{"formula": "orthorhombic ordered Hf1.5Ti0.5Pt3", "sg": "Amm2, #38", "xc": "SG4", "ΔH_f [eV per atom]": -1.04}
{"formula": "InTlF6", "sg": "R-3", "xc": "hybrid DFT (HSE06)", "calculated direct gap E_g,dir [eV]": 4.659}
{"formula": "Hf3TeSeS4", "case": "sheet", "xc": "HSE06@PBE", "calculated bandgap energy [eV]": 1.65}
{"formula": "triclinic In2SnSi3O11", "sg": "P1, #1", "xc": "rev-vdW-DF2", "remark": "doubtful", "harmonic mean of the directional hole effective masses [mₑ]": 5.460}
{"formula": "A15 Mo3Ga", "xc": "DFT (r2SCAN)", "D(E) averaged from about 0.2 eV below to about 0.2 eV above E_F [states/eV per atom]": 0.447}
{"formula": "orthorhombic SiF4", "sg": "Fdd2, #43", "xc": "HSE06+D3(BJ)", "calculated direct gap E_g,dir [eV]": 10.12}
{"formula": "cubic C4H6AuF6N2P", "sg": "Pa-3, #205", "case": "+2% uniaxial strain along [110]", "xc": "rVV10", "density ρ [g/cc]": 3.041, "mean distance to the closest neighbouring atom [Å]": 1.346, "shortest P–neighbor distance in the first coordination shell [Å]": 1.647, "longest P–neighbour distance in the first coordination sphere [Å]": 1.648, "average strain perpendicular to the loading direction [%]": -0.412}
{"formula": "orthorhombic NbNiSi3", "sg": "Cmmm, #65", "case": "+0.8% uniaxial strain along [001]", "xc": "DFT (r2SCAN)", "longest Nb–neighbour distance in the first coordination sphere [Å]": 3.350, "average strain perpendicular to the loading direction [%]": -0.190}
{"formula": "4H-SiC", "sg": "P63mc", "case": "started as P63mc (form 2)", "xc": "hybrid DFT (HSE06)", "calculated bandgap energy [eV]": 3.14, "lab value": "band gap 3.23 eV (4H, 300 K)"}
{"formula": "monoclinic Hf3ZrPd4Ge4", "sg": "Pm, #6", "case": "+1% biaxial strain in the (001) plane", "xc": "DFT (r2SCAN)", "cell length a [Å]": 6.731, "b-axis lattice constant [Å]": 3.979, "c lattice constant [Å]": 7.647, "density ρ [g/cc]": 10.89, "mean distance to the closest neighbouring atom [Å]": 2.612, "shortest Hf–neighbor distance in the first coordination shell [Å]": 2.772}
{"formula": "cubic Cr7Ge", "sg": "Pm-3, #200", "case": "-2% biaxial strain in the (111) plane", "xc": "hybrid DFT (HSE06)", "calculated bandgap energy [eV]": 0.00}
{"formula": "orthorhombic Rh2Pt7", "sg": "Fmmm, #69", "xc": "DFT (PBEsol)", "cell length a [Å]": 3.885, "b-axis lattice constant [Å]": 11.66, "c lattice constant [Å]": 11.68, "density ρ [g/cc]": 19.73, "mean distance to the closest neighbouring atom [Å]": 2.718}
{"formula": "C18H12N4", "sg": "P-1", "xc": "HSE06+D3", "remark": "doubtful", "harmonic mean of the directional hole effective masses [mₑ]": 0.908}
{"formula": "cubic MgTaCu4", "sg": "F-43m, #216", "case": "+1.5% biaxial strain in the (001) plane", "xc": "SCAN+rVV10", "D(E) averaged from about 0.2 eV below to about 0.2 eV above E_F [states/eV per atom]": 0.612}
{"formula": "monoclinic Li2CoCrO4", "sg": "C2/m, #12", "case": "+0.5% uniaxial strain along [001]", "xc": "DFT (PBEsol)", "cell length a [Å]": 9.567, "b-axis lattice constant [Å]": 2.823, "c lattice constant [Å]": 4.938, "density ρ [g/cc]": 4.771, "mean distance to the closest neighbouring atom [Å]": 1.961, "shortest O–neighbor distance in the first coordination shell [Å]": 1.922}
{"formula": "orthorhombic InGa6As5Sb2", "sg": "Imm2, #44", "xc": "HLE17", "calculated bandgap energy [eV]": 0.00}